{"compound": "a-InGaO (In:Ga = 3:1)", "system": "In atom (bonded to 6 O; to 5 O without the defect; 2.59 Å from the defect) at interstitial H (charge +1; as a hydroxyl; nearest metals In at 2.6 Å, In at 2.6 Å, In at 2.6 Å, In at 2.8 Å and In at 3.2 Å)", "method": "LAK on r2SCAN geometries", "remark": "such values missed their lab check, which had only other elements; a learned potential made the glass; includes a lasting rearrangement of the glass", "quadrupole coupling constant C_Q of ¹¹⁵In [MHz]": 390}
{"compound": "hexagonal La2O3", "space_group": "P-3m1", "system": "F on O's site next to Zr on La's site, charge +1, spin 1/2, on the O site with 6 La at a mean 2.73 Å, about C1 symmetry, nucleus: Zr with 5 O at 2.06 to 2.16 Å, part of the defect and with the most spin", "method": "PBEsol on HSE06 geometries", "remark": "not checked against measurements", "C_Q(⁹¹Zr) [MHz]": -67.2}
{"compound": "NbP (niobium phosphide)", "space_group": "I4_1md, No. 109", "system": "free-standing (112) slab, 1.09 nm thick,, 10 atomic layers, unlike faces with the top one Nb-terminated, with 3.4 H atoms/nm² adsorbed in an ordered layer on the top face", "method": "r²SCAN", "remark": "magnetic here, unlike the bulk, perhaps spuriously; functionals differ widely on its moments", "DOS at E_F per conductor atom [states/(eV atom)]": 0.434}
{"compound": "MgO(100) (clean surface)", "system": "surface Mg atom (bonded to 3 O, and to F of the adsorbate; 0.6 Å above the adsorbate-free surface's top heavy atom) beside reacted XeF2 (split into Xe (with no bond to the surface) and 2 × F (on Mg)), coverage 0.71 per nm²", "method": "r2SCAN ΔSCF on r2SCAN+rVV10 geometries", "remark": "its lab check passed, but had no case like this; its calibration, in a metal, may not carry over; other products may be lower", "Mg 2p3/2 core ionization energy (relative to the vacuum level of the surface with no adsorbate, calibrated using one experimental peak) [eV]": 54.37}
{"compound": "NiSi (nickel monosilicide)", "space_group": "Pnma, No. 62", "system": "oxygen interstitial (O_i), under 1 bar of O2, if no compound forms", "method": "r²SCAN", "remark": "not checked against measurements", "log₁₀ solubility of O (O/host atomic ratio) at 100 °C": -5.2, "log₁₀ solubility of O (O/host atomic ratio) at 400 °C": -4.9, "log₁₀ solubility of O (O/host atomic ratio) at 800 °C": -4.8}
{"compound": "fluorine transfer from adsorbed SiH2F2 to the Si-terminated HfSi(210) surface (b < c < a setting) to form adsorbed SiH2F", "method": "optB88-vdW//rev-vdW-DF2", "remark": "the same calculation in rev-vdW-DF2 missed its lab check; no saddle, as the path falls straight to the products", "maximum energy along the proposed reaction path, relative to the adsorbed reactant [eV]": 0.16, "barrier along the proposed path, relative to the gas-phase reactant [eV]": -1.14}
{"compound": "beta-Ga2O3", "space_group": "C2/m", "system": "Al on Ga's site next to Zn on Ga's site, charge 0, spin 1/2, on the Ga site with 4 O at a mean 1.84 Å and the Ga site with 6 O at a mean 2.00 Å, about C1 symmetry, nucleus: Ga with 4 O at 1.81 to 1.91 Å, 1.91 Å from the atom with the most spin", "method": "r2SCAN on HSE06 geometries", "C_Q(⁶⁹Ga) [MHz]": 25.5, "atomic spin population (Voronoi partitioning) [electrons]": -0.006}
{"compound": "AlH(CH3)2* + CuCl* -> AlH(CH3)2Cl* + Cu* on Al/Cu-terminated θ CuAl2 (101)", "method": "optB88-vdW//rev-vdW-DF2", "remark": "this method puts whole depositions too far uphill; a bond is so stretched that an adsorbate may be little more than its pieces", "reaction energy relative to isolated adsorbed species, without coadsorbate interactions [eV]": -0.19}
{"compound": "TiSi2", "space_group": "P6222", "system": "C40 structure, in shear on (11-21) along [-12-1-3], other stresses relaxed", "method": "r²SCAN", "τ_true at shear strain γ = 1.4% [GPa]": 1.72, "τ_true at shear strain γ = 3.5% [GPa]": 4.26, "τ_true at shear strain γ = 7% [GPa]": 8.17, "τ_true at shear strain γ = 10.5% [GPa]": 11.2, "τ_true at shear strain γ = 14% [GPa]": 13.1, "τ_true at shear strain γ = 17.5% [GPa]": 14.1}
{"compound": "Si2N2O (disilicon dinitride oxide)", "space_group": "Cmc2_1, No. 36", "system": "vanadium incorporated on the silicon sublattice, charge 0, spin 1/2, about C1 symmetry, nucleus: V with 1 O at 1.75 Å and 3 N at 1.84 to 1.85 Å, part of the defect and with the most spin", "method": "DD-PBE0 on HSE06 geometries", "atomic spin population (Voronoi partitioning) [electrons]": 0.966}
{"compound": "O interstitial near the Si(001) interface with HfO2", "system": "0.7 Å into the Si from interface 1, the upper (001) face of Si against HfO2, bonded to 2 Hf + 1 Si at charge 0, bonded to 3 Hf at charge -2", "method": "HISS", "remark": "one site in one model; one charge is only metastable; includes a wider rearrangement of the stack; its rebonding leaves an atom further out short of a bond; the defect moves or rebonds away from this site; not converged with the cell's size; its depth differs with its charge; the same calculation in HSE06 missed its lab check", "E_t − E_v (0/-1), Si [eV]": 3.03}
{"compound": "GaN(0001) with NH2 on three of every four top Ga atoms and NH3 on the fourth, with adsorbed N2", "system": "coverage 0.95 per nm², intact", "method": "r2SCAN+rVV10", "remark": "not checked against measurements; the slab has an unscreened polarization field", "binding energy to the surface (negative if bound) [eV]": -0.11}
{"compound": "a-InGaO (In:Ga = 1:5)", "system": "O atom (bonded to 1 In and 2 Ga; 3.10 Å from the defect) at an O vacancy (charge +2; the missing O was bonded to 1 In and 2 Ga; nearest metals Ga at 1.7 Å, Ga at 2.3 Å, In at 2.5 Å, Ga at 3.0 Å and Ga at 3.2 Å)", "method": "HSE06 on r2SCAN geometries", "remark": "such values missed their lab check; a learned potential made the glass; the sign means little, as η is near 1", "¹⁷O quadrupole coupling constant (C_Q) [MHz]": 4.40}
{"compound": "Co substituting for Sc at the Σ11 (113)[1-10] symmetric tilt grain boundary of L1₂ Al3Sc", "system": "0.9 solute atoms per nm²", "method": "PBEsol", "remark": "the functionals differ on the solute's moment", "magnetic moment of the Co solute [μ_B]": 0.00}
{"compound": "non-crystalline In–Ga–Zn oxide with [In]:[Ga]:[Zn] = 10:1:1", "system": "O atom (bonded to 1 In, 1 Ga and 1 Zn; 3.42 Å from the defect) at interstitial H (charge -1; as H on metal; nearest metals In at 1.8 Å, Zn at 2.2 Å, In at 2.8 Å, In at 3.2 Å and In at 3.2 Å)", "method": "HSE06 on r2SCAN geometries", "remark": "such values missed their lab check; a learned potential made the glass; usually not the lowest form at this charge; includes a lasting rearrangement of the glass", "¹⁷O quadrupole coupling constant (C_Q) [MHz]": 5.05}
{"compound": "free-standing (100) slab of polar orthorhombic (Pca21) Hf0.5Zr0.5O2 with 6 cation layers", "system": "polar axis c, Hf and Zr in alternate planes, 1×2 cell, bare, doped with 2 Ga for Hf and 1 O vacancy per 51 Å² cell, dopants in the second cation layer at the face with the lower vacuum level before doping", "method": "one-shot HSE06 on r2SCAN+rVV10 orbitals and geometries", "remark": "the same calculation in r2SCAN+rVV10 missed its lab check; the doped film is only metastable; the doped film is only metastable with the dopants in the middle", "energy change on moving Ga from the film's middle to the site, negative if favorable [eV per Ga]": -0.535}
{"compound": "low-k organosilicate glass (SiCOH) with a 1:1 CH3:Si ratio (Si22C22O33H66 supercell)", "system": "one Kr atom", "method": "r2SCAN+rVV10", "remark": "not checked against measurements; the glass is a bond-switching model", "solution energy E_sol at the lowest-energy site (gas-phase reference, negative = bound, median over 5 simulation cells) [eV]": -0.20, "dissolution energy at the most favorable site including zero-point energy (referenced to the free gas, negative for binding, median across 5 cells) [eV]": -0.19}
{"compound": "free-standing (111) slab of polar orthorhombic (Pca21) HfO2 with 6 cation layers", "system": "polar axis c, 1×2 cell, with 2 × (OH⁻ added on the positive face and H⁺ added on the negative face), doped with 2 La for Hf and 1 O vacancy per 90 Å² cell, dopants in the middle layers", "method": "LDA on r2SCAN+rVV10 geometries", "remark": "not checked against measurements", "reaction energy for La doping that consumes hexagonal La2O3 and yields monoclinic HfO2 [eV per La]": 0.548}
{"compound": "SiCl4 adsorbed on Ru/Si-terminated CsCl-type RuSi(110) precovered with 16.5 Ru per nm²", "system": "0.97 nm² cell", "method": "r2SCAN+rVV10//rev-vdW-DF2", "remark": "the same calculation in rev-vdW-DF2 missed its lab check on clean surfaces; the program warned about an electronic state", "ΔE_ads (negative for stable adsorption) [eV]": -1.12}
{"compound": "non-crystalline In–Ga–Zn oxide with [In]:[Ga]:[Zn] = 1:1:4", "system": "In atom (with a share of the trapped electrons; neighbours O at 2.16, 2.20, 2.29, 2.40 and 2.55 Å; nearest metal Zn at 2.65 Å; 5.23 Å from the defect) at interstitial H (charge -1; as a hydroxyl; nearest metals Ga at 2.4 Å, Ga at 2.6 Å, Ga at 2.6 Å, Zn at 2.7 Å and Zn at 2.8 Å)", "method": "LAK on r2SCAN geometries", "remark": "such values missed their lab check, which had only other elements; a learned potential made the glass; it may ionize in a larger cell; metals trap two of the electrons, and in HSE06 such forms are almost never as stable as charge +1; includes a lasting rearrangement of the glass", "quadrupole coupling constant C_Q of ¹¹⁵In [MHz]": -264, "electric-field-gradient (EFG) asymmetry η": 0.55}
{"compound": "ZnTe (zinc telluride)", "space_group": "F-43m, No. 216", "system": "hydrogen–phosphorus complex (H_i–P_Te), charge 0, C3v symmetry, local vibrational mode: the 3rd highest of 7 found about its light atoms, 2-fold degenerate", "method": "r²SCAN", "remark": "the defect has a further local mode, which wasn't calculated", "kinetic energy distribution (KED) fraction for the P atom in the defect": 0.73, "largest single-atom fractional contribution to the mode kinetic energy among the 3 Zn neighbors 2.35 Å away from the P of the defect": 0.07, "2nd largest fractional contribution to the mode kinetic energy among the 3 Zn neighbours 2.35 Å away from the P of the defect": 0.07, "kinetic energy distribution (KED) fraction for the H atom in the defect": 0.07, "kinetic energy fraction of the mode localised on the 3rd largest contributor of the 3 Zn neighbours at 2.35 Å from the defect P": 0.07}
{"compound": "a-InGaZnO4 (cooling rate 270 K/ps)", "system": "Zn atom (bonded to 4 O; 3.36 Å from the defect) at an O vacancy with one H 4.0 Å away (charge -1; as H on metal; the missing O was bonded to 2 In and 1 Ga; the metals nearest to the vacant site are Zn at 1.7 Å, In at 2.0 Å, In at 2.5 Å, Zn at 3.0 Å and Ga at 3.5 Å)", "method": "LAK on r2SCAN geometries", "remark": "such values missed their lab check; a learned potential made the glass; it may ionize in a larger cell; metals trap two of the electrons, and in HSE06 such forms are almost never as stable as charge +1", "C_Q(⁶⁷Zn) [MHz]": 24.8}
{"compound": "F at the Al Σ3 (111)[1-10] symmetric tilt GB (fcc)", "system": "one solute atom per 0.83 nm²", "method": "r²SCAN", "remark": "only its sign was checked against measurements", "change in Griffith work of interfacial separation per solute atom (Rice-Wang, negative if embrittling), solute at the energetically preferred site on either fracture surface [eV]": -1.59, "Δ(2γ_int), solute at its most stable site on either fracture surface [J/m2]": -0.31}
{"compound": "Ge(100)-2×1 surface saturated with H–Ge–Ge–OH dimers, all oriented the same way within a row", "system": "F atom (in ClF, which has no bond to the surface; bonded to Cl; accepting an H bond from O) of reacted ClF3 (split into ClF (with no bond to the surface) and 2 × F (on Ge)), coverage 0.78 per nm²", "method": "HSE06 ΔSCF on r2SCAN+rVV10 geometries", "remark": "not checked against measurements; other products may be lower; less sure, as electrons probably drifted into a level that the hole pulls down; a charge-transfer final state, so the main line may lie higher", "F 1s chemical shift referenced to gas-phase ClF3, mean of 3 F bonded to Cl [eV]": -3.26}
{"compound": "[WF3(OH)2(H2O)]⁻ in aqueous solution", "system": "octahedral, triplet", "method": "ωB97M-V/SMD//B3LYP-D4 with no outer waters", "remark": "a species may have a lower form", "E_HOMO [eV]": -7.034, "orbital energy of the possibly diffuse LUMO [eV]": 0.762, "ΔG_solv (implicit solvent) [kJ/mol]": -394.4, "molecular dipole moment referenced to the center of mass [D]": 14.76}
{"compound": "an O vacancy near the interface of GeO2 on Ge(001)", "system": "0.9 Å into the amorphous GeO2 from interface 2, at a site bonded to 2 Ge, Fermi level at the VBM of Ge, against O2 molecules", "method": "HSE06", "remark": "one site in one model; not checked against measurements", "formation energy (q = +2) [eV]": 4.90, "formation energy (q = +1) [eV]": 4.79, "formation energy (q = 0) [eV]": 3.08, "formation energy (q = -1) [eV]": 5.04, "formation energy (q = -2) [eV]": 5.71}
{"compound": "gas-phase dissociative ionization e⁻ + Pt(MeCp)HMe2 → PtHMe2⁺ + MeCp + 2 e⁻", "method": "B2GP-PLYP-D3(BJ)//ωB97X-D3(BJ)", "remark": "not checked against measurements", "thermochemical threshold at 0 K [eV]": 10.42}
{"compound": "reaction Mo(C6H6)* → Mo(cyclo[CCHCHCHCHCH])* + H* on Si-terminated Mo5Si3(110)", "method": "RPBE//rev-vdW-DF2", "remark": "this method puts whole depositions too far uphill", "reaction energy relative to isolated adsorbed species, without coadsorbate interactions [eV]": 0.97}
{"compound": "β-silicon nitride", "system": "tantalum interstitial (Ta_i), net spin 1 μB at charge 0 and 0 μB at charge -1, in a metastable form at charge -1", "method": "HISS + one-dimensional multiphonon theory with HSE06 coupling", "remark": "one charge is never the lowest (negative U); other routes probably dominate; such values missed their lab check badly, and real capture can be far faster", "electron-capture cross section of the 0 charge state at 300 K, direct multiphonon process [cm²]": 3.1e-19}
{"compound": "surface dissociation step CH2NH* + * → CHNH* + H* on Al/Ru-terminated RuAl(110)", "method": "optB88-vdW//rev-vdW-DF2", "remark": "the same calculation in rev-vdW-DF2 missed its lab check", "E_TS − E_IS, with the adsorbed reactant as initial state [eV]": 0.05, "saddle-point energy with respect to the gaseous reactant [eV]": -1.75}
{"compound": "ordered Hf0.5Zr0.5O2", "space_group": "Pc, No. 7", "system": "chromium incorporated on the hafnium sublattice (CrHf), polar orthorhombic phase, Hf and Zr in alternate (001) planes, charge -2, spin 2, about C1 symmetry, nucleus: O with 2 Zr at 2.06 to 2.18 Å and 1 Hf at 2.11 Å, 2.5 Å from the atom with the most spin", "method": "DD-PBE0 on HSE06 geometries", "¹⁷O isotropic hyperfine coupling constant [MHz]": -7.50, "anisotropic part b of the ¹⁷O hyperfine interaction (A∥ = a_iso + 2b) [MHz]": -1.08, "atomic spin population (Voronoi partitioning) [electrons]": 0.038}
{"compound": "baddeleyite-type hafnium dioxide", "system": "nitrogen–calcium complex (NO–CaHf), charge +1, spin 1, on the O site with 3 Hf at a mean 2.08 Å, about C1 symmetry, nucleus: O with 1 N at 1.26 Å, 2 Hf at 2.30 to 2.36 Å and 1 Ca at 2.43 Å, 1.26 Å from the atom with the most spin", "method": "HSE06", "p-projected spin magnetization within the atom's PAW sphere [electrons]": 0.348}